## tungsten diphosphide (C2/m, monoclinic), +3% axial strain along [100] at fixed cross-section
LDA results
average DOS within approximately ±0.2 eV of the Fermi level: 0.322 states/eV per atom

## CuHg<sub>2</sub>GaSe<sub>4</sub> (I-4, tetragonal)
PBEsol+D3(BJ) results
remark: doubtful: it includes the strain energy of another functional's geometry
formation energy from the elements: -0.3 eV per atom